{"compound": "monoclinic ZrO₂", "system": "vanadium on the Zr site, charge 0, spin 1/2, about C1 symmetry, nucleus: V with 6 O at 1.76 to 2.35 Å, part of the defect and with the most spin", "method": "PBEsol on HSE06 geometries", "net spin on the atom (in its Voronoi cell) [electrons]": 0.955}
{"compound": "4H-SiC", "system": "Hg on the Si site, 4H polytype, charge 0, spin 1, on the hexagonal site of Si, about Cs symmetry, nucleus: Hg with 4 C at 2.12 to 2.21 Å, part of the defect, 2.21 Å from the atom with the most spin", "method": "PBEsol on HSE06 geometries", "net spin on the atom (in its Voronoi cell) [electrons]": 0.205}